DFT results

- SiMe3(NEt2) adsorbed on bare Mo(110), coverage 0.89 per nm², intact: r2SCAN+rVV10 shortest bond from adsorbate N to surface Mo 2.62 angstrom, largest change in Si-N bond length on adsorption 0.088 angstrom, largest change in C-N bond length on adsorption 0.034 angstrom, largest change in C-H bond length on adsorption 0.027 angstrom